Relaxed structures from a DFT study of Pb on Al's site in Ga7AlAs8 (F-43m)

They can include metastable forms and reference structures, such as a clean host or a free molecule. Learned potentials proposed many of the starting structures, and made any amorphous part.

A periodic cell (Al3As32Ga28Pb, net moment 1 μB), relaxed in HSE06:
64
Lattice="0 11.3396 0 -11.3396 0 0 0 0 11.3396" pbc="T T T"
Al -0.004 5.662 0.002
Al -5.674 11.331 0.003
As -7.088 1.397 1.389
As -1.416 1.416 1.415
As -9.939 4.248 1.389
As -4.246 4.246 1.404
As -7.09 7.089 1.404
As -1.399 7.088 1.398
As -9.92 9.92 1.415
As -4.247 9.936 1.398
Ga -8.508 0.006 2.829
Ga -11.329 2.827 2.83
Ga -5.663 2.791 2.783
Ga -8.546 5.673 2.783
Ga -2.8 5.656 2.799
Ga -5.68 8.536 2.799
Ga 0.001 8.504 2.83
Ga -2.832 11.337 2.831
As -7.221 4.115 4.085
As -4.116 7.221 4.115
As -4.25 1.414 4.249
As -1.405 4.246 4.247
As -9.922 7.086 4.249
As -7.09 9.93 4.247
As -1.399 9.936 4.247
As -9.942 1.392 4.258
Ga -5.667 -0.001 5.666
Ga -8.532 2.804 5.664
Ga -2.785 2.79 5.662
Ga -11.336 5.668 5.666
Pb -5.679 5.655 5.68
Ga -2.799 8.536 5.679
Ga -8.546 8.551 5.663
Al -0.004 11.331 5.674
As -7.081 1.419 7.081
As -1.39 1.398 7.088
As -9.917 4.254 7.081
As -1.405 7.087 7.089
As -9.938 9.946 7.088
As -4.249 9.931 7.089
As -4.085 4.114 7.221
As -7.221 7.251 7.22
Ga -8.501 0.005 8.501
Ga -2.829 0.005 8.507
Ga -11.331 2.835 8.501
Ga -5.664 2.804 8.531
Ga -8.531 5.672 8.53
Ga -2.785 5.673 8.545
Ga -11.33 8.506 8.507
Ga -5.663 8.551 8.545
As -9.918 1.417 9.919
As -4.257 1.392 9.941
As -1.39 4.248 9.937
As -7.082 4.254 9.915
As -9.943 7.079 9.941
As -4.25 7.086 9.922
As -7.088 9.946 9.938
As -1.415 9.921 9.92
Ga -11.337 -0.001 11.337
Ga -8.501 2.835 11.331
Ga -2.83 2.827 11.327
Ga -5.668 5.668 11.336
Ga -8.509 8.506 11.328
Ga -2.831 8.504 11.338

A periodic cell (Al3As32Ga28Pb, charge -1), relaxed in HSE06 with forces of up to 0.11 eV/Å left:
64
Lattice="0 11.3396 0 -11.3396 0 0 0 0 11.3396" pbc="T T T"
Al -0.04 5.667 0.028
Ga -2.838 8.498 0.003
Al -5.67 11.295 0.029
As -7.095 1.384 1.348
As -9.951 4.241 1.348
As -1.42 1.4 1.406
As -4.232 4.256 1.382
As -7.08 7.103 1.381
As -1.453 7.07 1.438
As -9.936 9.916 1.407
As -4.266 9.882 1.437
Ga -5.658 2.776 2.716
Ga -8.559 5.677 2.716
Ga -8.514 0.011 2.804
Ga -11.325 2.822 2.804
Ga -0.019 8.497 2.825
Ga -2.84 11.317 2.824
Ga -2.891 5.679 2.88
Ga -5.657 8.444 2.879
As -7.25 4.086 3.918
As -9.974 1.362 4.241
As -4.243 1.429 4.226
As -1.392 4.252 4.219
As -9.906 7.093 4.226
As -7.083 9.943 4.219
As -1.452 9.885 4.25
As -4.358 6.978 4.343
Ga -5.661 0.011 5.648
Ga -8.521 2.815 5.568
Ga -2.73 2.773 5.641
Ga -11.325 5.675 5.648
Ga -2.891 8.444 5.64
Ga -8.563 8.605 5.64
Al -0.041 11.294 5.657
Pb -5.998 5.339 6.003
As -7.06 1.466 7.044
As -9.871 4.275 7.044
As -1.36 1.384 7.079
As -1.395 7.104 7.068
As -4.231 9.941 7.067
As -9.951 9.974 7.08
As -3.92 4.07 7.25
As -7.266 7.416 7.25
Ga -8.476 0.033 8.464
Ga -2.818 0.009 8.497
Ga -5.585 2.81 8.509
Ga -11.303 2.859 8.464
Ga -2.73 5.679 8.548
Ga -8.526 5.75 8.508
Ga -11.327 8.518 8.498
Ga -5.656 8.606 8.547
As -9.907 1.428 9.891
As -1.363 4.243 9.941
As -7.06 4.276 9.853
As -4.242 7.094 9.893
As -1.419 9.918 9.92
As -7.093 9.972 9.941
As -4.251 1.361 9.961
As -9.974 7.085 9.961
Ga -11.33 0.007 11.317
Ga -2.819 2.824 11.314
Ga -8.478 2.857 11.285
Ga -5.662 5.673 11.31
Ga -8.512 8.517 11.314

A periodic cell (Al3As32Ga28Pb, charge +1), relaxed in DD-RSH-CAM with forces of up to 0.12 eV/Å left:
64
Lattice="0 11.3396 0 -11.3396 0 0 0 0 11.3396" pbc="T T T"
Ga -8.512 2.824 0.002
As -7.087 1.399 1.399
As -1.411 1.419 1.411
As -9.937 4.249 1.399
As -4.25 4.251 1.407
As -7.085 7.086 1.407
As -1.387 7.099 1.386
As -9.918 9.925 1.411
As -4.236 9.949 1.386
Ga -8.507 0 2.83
Ga -2.826 0.007 2.826
Ga -11.335 2.829 2.83
Ga -5.648 2.796 2.794
Ga -2.78 5.646 2.778
Ga -8.539 5.686 2.794
Ga -11.328 8.508 2.825
Ga -5.689 8.557 2.778
As -4.105 7.231 4.102
As -9.938 1.397 4.25
As -4.249 1.41 4.25
As -7.198 4.137 4.154
As -1.408 4.251 4.249
As -7.085 9.928 4.25
As -1.386 9.95 4.234
As -9.926 7.086 4.251
Ga -2.795 2.797 5.649
Pb -5.64 5.697 5.641
Ga -8.54 8.542 5.649
Al -11.337 -0.001 5.672
Ga -8.544 2.791 5.701
Ga -11.337 5.669 5.667
Ga -2.779 8.557 5.686
Ga -5.666 11.338 5.666
As -7.09 1.399 7.089
As -1.399 1.397 7.086
As -9.935 4.245 7.089
As -1.409 7.087 7.084
As -9.938 9.938 7.087
As -4.248 9.927 7.085
As -4.156 4.136 7.199
As -7.201 7.181 7.2
Ga -2.831 0.001 8.507
Ga -5.703 2.79 8.543
Ga -0.003 2.824 8.51
Ga -8.545 5.632 8.545
Ga -2.793 5.685 8.539
Ga -11.335 8.505 8.507
Ga -5.65 8.542 8.538
Ga -8.511 11.333 8.511
As -9.924 1.412 9.923
As -4.252 1.397 9.939
As -7.09 4.245 9.935
As -1.398 4.248 9.938
As -9.939 7.084 9.939
As -4.251 7.085 9.922
As -7.086 9.937 9.938
As -1.412 9.924 9.916
Ga -2.831 2.828 11.335
Al -11.337 5.662 11.338
Ga -5.667 5.67 11.336
Ga -8.508 8.505 11.334
Ga -2.828 8.508 11.327
Al -5.674 11.338 11.338
Ga 0 11.336 11.337

A periodic cell (Al3As32Ga28Pb, net moment 1 μB), relaxed in DD-RSH-CAM:
64
Lattice="0 11.3396 0 -11.3396 0 0 0 0 11.3396" pbc="T T T"
Al -0.005 5.661 0.004
Al -5.675 11.33 0.005
As -7.087 1.395 1.387
As -1.416 1.416 1.415
As -9.941 4.249 1.387
As -4.247 4.246 1.403
As -7.089 7.088 1.403
As -1.397 7.087 1.396
As -9.92 9.92 1.415
As -4.248 9.939 1.396
Ga -8.508 0.005 2.83
Ga -11.329 2.827 2.83
Ga -5.661 2.788 2.78
Ga -8.548 5.675 2.781
Ga -2.798 5.653 2.798
Ga -11.337 8.504 2.831
Ga -5.683 8.538 2.797
Ga -2.832 11.338 2.831
As -7.223 4.112 4.078
As -4.114 7.222 4.114
As -4.251 1.415 4.249
As -1.404 4.246 4.247
As -9.921 7.086 4.249
As -7.089 9.931 4.247
As -1.397 9.938 4.247
As -9.945 1.389 4.261
Ga -5.667 0 5.666
Ga -8.532 2.804 5.665
Ga -2.782 2.788 5.66
Ga -11.336 5.669 5.666
Pb -5.682 5.652 5.683
Ga -2.798 8.538 5.682
Ga -8.548 8.554 5.66
Al -0.006 11.33 5.674
As -7.081 1.42 7.081
As -1.387 1.395 7.086
As -9.916 4.255 7.081
As -1.405 7.087 7.089
As -9.941 9.949 7.087
As -4.249 9.931 7.088
As -4.079 4.112 7.223
As -7.223 7.257 7.222
Ga -8.501 0.005 8.5
Ga -2.83 0.005 8.507
Ga -11.33 2.835 8.501
Ga -5.665 2.804 8.532
Ga -8.532 5.671 8.531
Ga -2.782 5.675 8.548
Ga -11.331 8.506 8.507
Ga -5.661 8.554 8.547
As -9.919 1.417 9.919
As -4.26 1.389 9.944
As -1.387 4.249 9.94
As -7.082 4.255 9.915
As -9.946 7.076 9.944
As -4.251 7.085 9.922
As -7.087 9.949 9.94
As -1.415 9.921 9.92
Ga -11.337 -0.001 11.337
Ga -8.501 2.835 11.33
Ga -2.831 2.827 11.328
Ga -5.667 5.668 11.335
Ga -8.509 8.505 11.329
Ga -2.832 8.504 11.336

A periodic cell (Al3As32Ga28Pb, charge -1), relaxed in DD-RSH-CAM:
64
Lattice="0 11.3396 0 -11.3396 0 0 0 0 11.3396" pbc="T T T"
Al -0.052 5.665 0.04
Ga -2.836 8.5 0.003
Al -5.67 11.284 0.04
As -7.093 1.386 1.345
As -9.95 4.243 1.346
As -1.416 1.405 1.403
As -4.228 4.261 1.374
As -7.074 7.108 1.375
As -1.464 7.071 1.45
As -9.93 9.918 1.402
As -4.264 9.872 1.45
Ga -5.645 2.778 2.706
Ga -8.558 5.691 2.707
Ga -8.512 0.013 2.803
Ga -11.323 2.823 2.803
Ga -0.018 8.501 2.82
Ga -2.834 11.318 2.82
Ga -2.91 5.685 2.895
Ga -5.65 8.426 2.895
As -7.257 4.079 3.9
As -9.986 1.35 4.243
As -4.237 1.433 4.221
As -1.389 4.262 4.213
As -9.903 7.099 4.221
As -7.073 9.947 4.212
As -1.462 9.874 4.251
As -4.408 6.928 4.397
Ga -5.66 0.019 5.644
Ga -8.524 2.812 5.563
Ga -2.719 2.775 5.628
Ga -11.316 5.676 5.644
Ga -2.907 8.429 5.637
Ga -8.56 8.617 5.628
Al -0.052 11.284 5.658
Pb -6.077 5.259 6.071
As -7.055 1.479 7.042
As -9.857 4.281 7.042
As -1.358 1.387 7.079
As -1.387 7.109 7.059
As -4.227 9.95 7.059
As -9.949 9.977 7.079
As -3.905 4.073 7.247
As -7.263 7.431 7.248
Ga -8.472 0.041 8.46
Ga -2.816 0.014 8.498
Ga -5.577 2.813 8.51
Ga -11.295 2.865 8.46
Ga -2.718 5.693 8.543
Ga -8.523 5.758 8.51
Ga -11.322 8.519 8.497
Ga -5.643 8.618 8.544
As -7.054 4.282 9.845
As -9.907 1.43 9.894
As -1.358 4.245 9.937
As -4.236 7.099 9.885
As -1.418 9.917 9.916
As -7.092 9.978 9.937
As -4.257 1.35 9.973
As -9.986 7.078 9.973
Ga -11.329 0.006 11.314
Ga -2.816 2.824 11.309
Ga -8.472 2.865 11.282
Ga -5.658 5.678 11.302
Ga -8.511 8.519 11.308
